Computed values

* LaY4 (space group I4/m, #87): PET-OMat-S (machine-learned potential) (remark: without LO-TO splitting) maximum zone-center phonon frequency (no LO-TO splitting) 120 cm-1